{"compound": "intermetallic YGa₁₂", "space_group": "Fm-3m", "method": "PET-MAD-S 1.6 (machine-learned potential)", "remark": "without LO-TO splitting", "highest phonon wavenumber at q = 0 (without LO–TO splitting) [cm⁻¹]": 315}
{"compound": "intermetallic Mn₂FePtNi₈", "space_group": "Cm", "system": "+1.6% (100) biaxial strain", "method": "HISS", "net magnetization [μ_B/atom]": 1.4}
{"compound": "MnPd8", "space_group": "I4/mmm", "system": "-1.5% biaxial strain in the (110) plane", "method": "DFT (r2SCAN)", "unit-cell edge length a [Å]": 8.323, "unit cell dimension c [Å]": 3.838, "ρ [g/cc]": 11.33, "average nearest-neighbour interatomic distance [Å]": 2.708, "shortest bond length from Pd to its first coordination sphere [Å]": 2.698, "maximum distance from Pd to its first-shell neighbors [Å]": 2.806}
{"compound": "PdPt₂SbTe", "space_group": "P2₁/m", "method": "DFT (r2SCAN)", "cell volume per atom [A^3/atom]": 20}
{"compound": "yttrium zirconium oxide Y₃ZrO", "space_group": "Pm-3m", "method": "DFT (LDA)", "ΔE_f [eV/atom]": -1.3}
{"compound": "B₂Sb₄N₃P₃", "space_group": "P3m1", "method": "rVV10", "DOS near E_F (about ±0.4 eV) [states/eV per atom]": 0.319}
{"compound": "titanium vanadium indium germanide TiV₃In₂Ge₂", "space_group": "P3m1", "method": "r²SCAN+rVV10", "ΔE_f [eV/atom]": 0.1}
{"compound": "B2 AgSc", "space_group": "Pm-3m", "method": "AM05", "remark": "without LO-TO splitting", "highest phonon wavenumber at q = 0 (without LO–TO splitting) [cm⁻¹]": 169}